HfTiPd6Zn4 (I4/mmm)
functional: r2SCAN+D3(BJ)
V/N: 14.5 A^3/atom

B2NP (P-4m2)
functional: GGA-PBEsol
V/N: 8.6 A^3/atom

Ti3Cd (P6_3/mmc)
functional: r²SCAN
V/N: 17.8 A^3/atom

Fr2AsOClF4 (I4mm)
functional: GGA-PBEsol
V/N: 23.7 A^3/atom

CsRb5OTe2 (Cm)
functional: r2SCAN+D3(BJ)-ATM
V/N: 37.4 A^3/atom

TaMoNiAl (F-43m)
functional: EAM (force field)
V/N: 15.7 A^3/atom

SnGeTe (P4/nmm)
functional: MS-PBEl
V/N: 26.3 A^3/atom

CsTlTaSI5 (Imm2)
functional: r2SCAN+rVV10+SOC
V/N: 38.5 A^3/atom